With MACE-MPA-0 (machine-learned potential), we obtain for MoCo [Pmma, No. 51] (remark: without LO-TO splitting) a highest Γ-point phonon frequency of 208 cm⁻¹. With HSE06 hybrid DFT, we obtain for Na3Tl2Br5 [C2/m, No. 12] a calculated energy gap of 4.34 eV.